When an isolated pair of neutral K and I atoms (lowest electronic state found, head-on collision, by centre-of-mass energy) is calculated with scalar-relativistic Hartree-Fock (remark: not checked against measurements), the distance of closest approach at 1 eV is 2.264 Å, the distance of closest approach at 3 eV is 2.137 Å, the distance of closest approach at 10 eV is 1.881 Å, the distance of closest approach at 30 eV is 1.544 Å, the distance of closest approach at 100 eV is 1.184 Å and the distance of closest approach at 300 eV is 0.875 Å.
When a pair of neutral Be and S atoms in vacuum (lowest electronic state found, head-on collision, by centre-of-mass energy) is calculated with scalar-relativistic PBE0 (remark: not checked against measurements), the distance of closest approach at 1 eV is 1.323 Å, the distance of closest approach at 3 eV is 1.264 Å, the distance of closest approach at 10 eV is 1.131 Å, the distance of closest approach at 30 eV is 0.923 Å, the distance of closest approach at 100 eV is 0.633 Å and the distance of closest approach at 300 eV is 0.4327 Å.
When an isolated pair of neutral Mg and V atoms (lowest electronic state found, head-on collision, by centre-of-mass energy) is calculated with scalar-relativistic MP2 (remark: not checked against measurements), the distance of closest approach at 1 eV is 2.092 Å, the distance of closest approach at 3 eV is 1.840 Å, the distance of closest approach at 30 eV is 1.181 Å, the distance of closest approach at 300 eV is 0.629 Å, the distance of closest approach at 1000 eV is 0.4205 Å and the distance of closest approach at 3000 eV is 0.2681 Å.
We ran scalar-relativistic LDA on an isolated pair of neutral As atoms (lowest electronic state found, head-on collision, by centre-of-mass energy) (remark: not checked against measurements) and found that its distance of closest approach at 1 eV is 1.617 Å, its distance of closest approach at 3 eV is 1.568 Å, its distance of closest approach at 10 eV is 1.453 Å, its distance of closest approach at 30 eV is 1.275 Å, its distance of closest approach at 100 eV is 1.025 Å and its distance of closest approach at 300 eV is 0.806 Å.
We ran scalar-relativistic Hartree-Fock on a pair of neutral F and Br atoms in vacuum (lowest electronic state found, head-on collision, by centre-of-mass energy) (remark: not checked against measurements) and found that its distance of closest approach at 1000 eV is 0.4302 Å and its distance of closest approach at 3000 eV is 0.2809 Å.
We ran scalar-relativistic LDA on a pair of neutral V and Cs atoms in vacuum (lowest electronic state found, head-on collision, by centre-of-mass energy) (remark: not checked against measurements) and found that its distance of closest approach at 1000 eV is 0.615 Å and its distance of closest approach at 3000 eV is 0.4361 Å.
When a pair of neutral P and Pd atoms in vacuum (lowest electronic state found, head-on collision, by centre-of-mass energy) is calculated with scalar-relativistic PBE0 (remark: not checked against measurements), the distance of closest approach at 1000 eV is 0.541 Å and the distance of closest approach at 3000 eV is 0.3695 Å.
We ran scalar-relativistic CCSD(T) on a pair of neutral Br and Kr atoms in vacuum (lowest electronic state found, head-on collision, by centre-of-mass energy) (remark: not checked against measurements) and found that its distance of closest approach at 1000 eV is 0.619 Å.
When an isolated pair of neutral P and Os atoms (lowest electronic state found, head-on collision, by centre-of-mass energy) is calculated with scalar-relativistic PBE0 (remark: not checked against measurements), the distance of closest approach at 1000 eV is 0.577 Å and the distance of closest approach at 3000 eV is 0.4061 Å.
We ran scalar-relativistic r²SCAN on a pair of neutral He and Ne atoms in vacuum (lowest electronic state found, head-on collision, by centre-of-mass energy) (remark: this method missed its lab check on noble gases' repulsion below 80 eV) and found that its distance of closest approach at 1 eV is 1.550 Å, its distance of closest approach at 3 eV is 1.296 Å, its distance of closest approach at 10 eV is 1.008 Å, its distance of closest approach at 30 eV is 0.715 Å, its distance of closest approach at 100 eV is 0.4145 Å and its distance of closest approach at 300 eV is 0.2607 Å.
We ran scalar-relativistic LDA on a pair of neutral V and Fe atoms in vacuum (lowest electronic state found, head-on collision, by centre-of-mass energy) (remark: not checked against measurements) and found that its distance of closest approach at 1 eV is 1.300 Å, its distance of closest approach at 3 eV is 1.266 Å, its distance of closest approach at 10 eV is 1.185 Å, its distance of closest approach at 30 eV is 1.058 Å, its distance of closest approach at 100 eV is 0.868 Å and its distance of closest approach at 300 eV is 0.685 Å.
We ran scalar-relativistic MP2 on a pair of neutral O and Zr atoms in vacuum (lowest electronic state found, head-on collision, by centre-of-mass energy) (remark: not checked against measurements) and found that its distance of closest approach at 1 eV is 1.275 Å, its distance of closest approach at 3 eV is 1.245 Å, its distance of closest approach at 10 eV is 1.164 Å, its distance of closest approach at 30 eV is 1.027 Å, its distance of closest approach at 100 eV is 0.834 Å and its distance of closest approach at 1000 eV is 0.4326 Å.
When a pair of neutral Se and Kr atoms in vacuum (lowest electronic state found, head-on collision, by centre-of-mass energy) is calculated with scalar-relativistic MP2 (remark: not checked against measurements), the distance of closest approach at 1 eV is 2.502 Å, the distance of closest approach at 3 eV is 1.984 Å, the distance of closest approach at 10 eV is 1.677 Å, the distance of closest approach at 30 eV is 1.411 Å, the distance of closest approach at 100 eV is 1.112 Å and the distance of closest approach at 300 eV is 0.846 Å.
When a pair of neutral Na and Tl atoms in vacuum (lowest electronic state found, head-on collision, by centre-of-mass energy) is calculated with scalar-relativistic Hartree-Fock (remark: not checked against measurements; lacks spin-orbit coupling, which matters here), the distance of closest approach at 1 eV is 2.334 Å, the distance of closest approach at 3 eV is 2.021 Å, the distance of closest approach at 10 eV is 1.639 Å, the distance of closest approach at 30 eV is 1.334 Å and the distance of closest approach at 100 eV is 1.043 Å.
We ran scalar-relativistic ωB97M-V on a pair of neutral Nb and Bi atoms in vacuum (lowest electronic state found, head-on collision, by centre-of-mass energy) (remark: not checked against measurements; lacks spin-orbit coupling, which matters here) and found that its distance of closest approach at 1 eV is 2.108 Å, its distance of closest approach at 3 eV is 2.014 Å, its distance of closest approach at 10 eV is 1.821 Å, its distance of closest approach at 30 eV is 1.579 Å and its distance of closest approach at 100 eV is 1.273 Å.
When a pair of neutral Zn and Sr atoms in vacuum (lowest electronic state found, head-on collision, by centre-of-mass energy) is calculated with scalar-relativistic r²SCAN (remark: not checked against measurements), the distance of closest approach at 1000 eV is 0.605 Å and the distance of closest approach at 3000 eV is 0.4214 Å.
When an isolated pair of neutral C and Ag atoms (lowest electronic state found, head-on collision, by centre-of-mass energy) is calculated with scalar-relativistic ωB97M-V (remark: not checked against measurements), the distance of closest approach at 1000 eV is 0.4129 Å and the distance of closest approach at 3000 eV is 0.2656 Å.
We ran scalar-relativistic r²SCAN on a pair of neutral Na and I atoms in vacuum (lowest electronic state found, head-on collision, by centre-of-mass energy) (remark: not checked against measurements) and found that its distance of closest approach at 1 eV is 1.911 Å, its distance of closest approach at 3 eV is 1.809 Å, its distance of closest approach at 10 eV is 1.588 Å, its distance of closest approach at 30 eV is 1.299 Å, its distance of closest approach at 100 eV is 1.001 Å and its distance of closest approach at 300 eV is 0.766 Å.
We ran scalar-relativistic Hartree-Fock on a pair of neutral Ge and Sn atoms in vacuum (lowest electronic state found, head-on collision, by centre-of-mass energy) (remark: not checked against measurements) and found that its distance of closest approach at 1000 eV is 0.648 Å and its distance of closest approach at 3000 eV is 0.4629 Å.
We ran scalar-relativistic MP2 on a pair of neutral Ti and Cu atoms in vacuum (lowest electronic state found, head-on collision, by centre-of-mass energy) (remark: not checked against measurements) and found that its distance of closest approach at 100 eV is 0.932 Å, its distance of closest approach at 300 eV is 0.712 Å, its distance of closest approach at 1000 eV is 0.516 Å and its distance of closest approach at 3000 eV is 0.3542 Å.
When a pair of neutral Fe and In atoms in vacuum (lowest electronic state found, head-on collision, by centre-of-mass energy) is calculated with scalar-relativistic LDA (remark: not checked against measurements), the distance of closest approach at 1000 eV is 0.609 Å and the distance of closest approach at 3000 eV is 0.4356 Å.
When a pair of neutral He and Ar atoms in vacuum (lowest electronic state found, head-on collision, by centre-of-mass energy) is calculated with scalar-relativistic Hartree-Fock (remark: the same calculation in r2SCAN missed its lab check on noble gases' repulsion below 80 eV), the distance of closest approach at 1000 eV is 0.1907 Å and the distance of closest approach at 3000 eV is 0.0963 Å.
We ran scalar-relativistic PBE0 on an isolated pair of neutral Li and Co atoms (lowest electronic state found, head-on collision, by centre-of-mass energy) (remark: not checked against measurements) and found that its distance of closest approach at 1000 eV is 0.2599 Å and its distance of closest approach at 3000 eV is 0.1511 Å.
We ran scalar-relativistic LDA on a pair of neutral Cu and As atoms in vacuum (lowest electronic state found, head-on collision, by centre-of-mass energy) (remark: not checked against measurements) and found that its distance of closest approach at 1000 eV is 0.567 Å and its distance of closest approach at 3000 eV is 0.3956 Å.
When a pair of neutral Mo and Xe atoms in vacuum (lowest electronic state found, head-on collision, by centre-of-mass energy) is calculated with scalar-relativistic PBE0 (remark: not checked against measurements), the distance of closest approach at 1 eV is 2.541 Å, the distance of closest approach at 3 eV is 2.235 Å, the distance of closest approach at 10 eV is 1.875 Å, the distance of closest approach at 30 eV is 1.580 Å, the distance of closest approach at 100 eV is 1.264 Å and the distance of closest approach at 300 eV is 0.980 Å.
When a pair of neutral O and Mn atoms in vacuum (lowest electronic state found, head-on collision, by centre-of-mass energy) is calculated with scalar-relativistic r²SCAN (remark: not checked against measurements), the distance of closest approach at 1000 eV is 0.3721 Å and the distance of closest approach at 3000 eV is 0.2309 Å.
We ran scalar-relativistic CCSD(T) on a pair of neutral Y and Pt atoms in vacuum (lowest electronic state found, head-on collision, by centre-of-mass energy) (remark: not checked against measurements; lacks spin-orbit coupling, which matters here) and found that its distance of closest approach at 1 eV is 1.761 Å, its distance of closest approach at 3 eV is 1.709 Å, its distance of closest approach at 10 eV is 1.590 Å, its distance of closest approach at 30 eV is 1.415 Å and its distance of closest approach at 100 eV is 1.179 Å.
We ran scalar-relativistic PBE0 on a pair of neutral Si and Zr atoms in vacuum (lowest electronic state found, head-on collision, by centre-of-mass energy) (remark: not checked against measurements) and found that its distance of closest approach at 1000 eV is 0.517 Å and its distance of closest approach at 3000 eV is 0.3429 Å.
We ran scalar-relativistic r²SCAN on an isolated pair of neutral H and Bi atoms (lowest electronic state found, head-on collision, by centre-of-mass energy) (remark: not checked against measurements) and found that its distance of closest approach at 300 eV is 0.3904 Å, its distance of closest approach at 1000 eV is 0.2321 Å and its distance of closest approach at 3000 eV is 0.1349 Å.
When an isolated pair of neutral Cu and Mo atoms (lowest electronic state found, head-on collision, by centre-of-mass energy) is calculated with scalar-relativistic PBE0 (remark: not checked against measurements), the distance of closest approach at 1 eV is 1.880 Å, the distance of closest approach at 3 eV is 1.752 Å, the distance of closest approach at 10 eV is 1.536 Å, the distance of closest approach at 30 eV is 1.299 Å, the distance of closest approach at 100 eV is 1.036 Å and the distance of closest approach at 300 eV is 0.812 Å.
When a pair of neutral Na and Au atoms in vacuum (lowest electronic state found, head-on collision, by centre-of-mass energy) is calculated with scalar-relativistic ωB97M-V (remark: not checked against measurements), the distance of closest approach at 1 eV is 1.852 Å, the distance of closest approach at 3 eV is 1.738 Å, the distance of closest approach at 10 eV is 1.529 Å, the distance of closest approach at 30 eV is 1.290 Å, the distance of closest approach at 100 eV is 1.014 Å and the distance of closest approach at 300 eV is 0.771 Å.
We ran scalar-relativistic LDA on a pair of neutral Nb and Tl atoms in vacuum (lowest electronic state found, head-on collision, by centre-of-mass energy) (remark: not checked against measurements) and found that its distance of closest approach at 300 eV is 0.983 Å, its distance of closest approach at 1000 eV is 0.738 Å and its distance of closest approach at 3000 eV is 0.538 Å.